First-principles data

When MgAgAlSe3 (space group Cm) (-2% uniaxial strain along [010]) is calculated with PBEsol+D3, the theoretical band gap is 0.85 eV.
When TaPd (space group P4/mmm) is calculated with LDA, the theoretical band gap is 0.00 eV.
We ran r²SCAN+D3(BJ) on C18H10I2N2O4 (space group P21/c) (remark: doubtful: it relaxed to a cell whose proportions differ from the given one's by over 8%) and found that its theoretical band gap is 0.15 eV.
We ran TASK on lead zirconate (space group P21/m) and found that its theoretical band gap is 4.13 eV.
When NiAs-type barium oxide (space group P63/mmc) is calculated with GW (G₀W₀@PBEsol), the theoretical band gap is 3.71 eV. In experiments on BaO (Fm-3m), the band gap is 4.2 eV (single crystal).
We ran WC on nickel orthosilicate (space group Fd-3m) (-0.5% uniaxial strain along [111]) and found that its theoretical band gap is 0.84 eV.
When PbFCl-type gadolinium oxychloride (+3% uniaxial strain along [001], other dimensions held) is calculated with GAM, the theoretical band gap is 2.12 eV.
When C8H4As2 (space group P21/c) (at 4 GPa) is calculated with optB88-vdW, the theoretical band gap is 0.55 eV.